First-principles data

Formula	Symmetry	Functional	Remark	Result
Ir$_{5}$MgSc$_{4}$	P4/mmm	r²SCAN	-	shear modulus μ 87.2 GPa; Young's modulus 224 GPa; Poisson's coefficient ν 0.29; theoretical density 12 g/cm3; bulk modulus (K) 175 GPa; universal anisotropy factor A$_{U}$ 0.04
AgGe2Te3	Immm	r²SCAN+rVV10	-	density of states at the Fermi energy including spin-orbit interaction 0.40 per eV per atom
CoRaF$_{6}$	C2/m	r²SCAN+U shifted to the HSE06 gap	-	principal refractive index at 589 nm (34° from a) 1.72; refractive index n along [010] at λ = 589 nm 1.74; refractive index n for 589 nm light polarised at 47° to the c axis 1.75
Cu$_{4}$Mg$_{4}$La$_{5}$	I4/m	r²SCAN	metallic, and in good metals electrons carry most of the heat	B/G 3.43; compressional wave velocity 3.46 km s⁻¹; transverse sound velocity 1.58 km s⁻¹; average sound velocity 1.78 km s⁻¹; θ$_{D}$ 182 K; κ$_{ph}$,min 0.43 W/mK